Calculated properties

DFT (r2SCAN) predicts that Ta2MnIr2NiZn2 (P-4m2) has a formation energy of -0.38 eV per atom.

DFT (LDA) predicts that NiAs-type VS (pressure: 7.5 GPa) has a density of states within about 0.2 eV of the Fermi level of 0.712 states/eV per atom and a mean Fermi velocity of 3.777 10⁵ m/s.

SevenNet-0 (machine-learned potential) predicts that tetragonal Ni12SnSi3 (P4/mmm, tetragonal) has a shear modulus (Hill average) of 57.62 GPa, a Young's modulus (Hill average) of 156.9 GPa, an elastic constant C11 of 250.8 GPa, an elastic constant C12 of 164.0 GPa, an elastic constant C13 of 158.3 GPa and an elastic constant C33 of 243.6 GPa.

hybrid DFT (HSE06) predicts that hexagonal Lu (P63/mmc, hexagonal) (uniaxial strain ∥ [11-20]: +0.75%) has a lowest optical phonon at the zone centre (negative if imaginary) of 64.97 cm⁻¹.

hybrid DFT (HSE06) predicts that CsGeO6Cl (P312) (-0.8% uniaxial strain along [11-20]) has a lattice constant a of 4.723 Å, a lattice constant c of 6.812 Å, a density of 4.277 g/cm³, a mean distance to the nearest neighbour of 1.834 Å, a shortest distance from Cs to its first shell of neighbours of 3.012 Å and a longest distance from Cs to its first shell of neighbours of 3.018 Å.

DFT (PBEsol) gives Cu2MgSnSTe3 (Cm) a formation energy of -0.34 eV per atom.

PBEsol+DMFT predicts that VMo2PtS8 (P2/m) (on the lattice of VMo2PtSe8) has a largest lasting moment of a d shell in the paramagnet of 1.069 μB, a largest instantaneous moment of a d shell of 1.947 μB and a mass enhancement of the quasiparticles of 1.823.

DFT (PBEsol) predicts that trigonal B2PAs (P3m1, trigonal) (-2.4% isotropic strain within the (0001) plane) has a static dielectric constant of 9.7.

MACE-MPA-0 (machine-learned potential) gives NiH3 (Pm-3m) a longitudinal speed of sound in a polycrystal of 7.549 km/s, a transverse speed of sound in a polycrystal of 4.024 km/s and an elastic Debye temperature of 802.0 K.

hybrid DFT (HSE06) gives tetragonal Sr2AgAuBi2 (P-4m2, tetragonal) an elastic constant C33 of 74.11 GPa, an elastic constant C44 of 16.07 GPa, a Poisson's ratio (Hill average) of 0.315, a longitudinal speed of sound in a polycrystal of 2.906 km/s, a transverse speed of sound in a polycrystal of 1.510 km/s and an elastic Debye temperature of 161.0 K.

PET-OMAD-S (machine-learned potential) predicts that rhombohedral InGa5B2P8 (R3m, rhombohedral) (uniaxial strain ∥ [0001]: -1.6%) has a volume of 18.3 Å³ per atom.

AM05 predicts that cubic La3RuPb (Pm-3m, cubic) has a calculated band gap of 0.00 eV.